Calculated properties

Na2CdSnSe4 (I-4), fixed Na2CdSnS4 cell / DD-r2SCANH / calculated VBM–CBM gap 3.21 eV
ZnHfO3 (R-3) / GW (G₀W₀@r2SCAN) / calculated VBM–CBM gap 5.84 eV
K2TlVSe4 (I-42m), uniaxial strain ε = -1% along [001] / HSE06 / calculated VBM–CBM gap 2.23 eV
SiH (P-3m1) / r2SCAN+rVV10 / calculated VBM–CBM gap 2.23 eV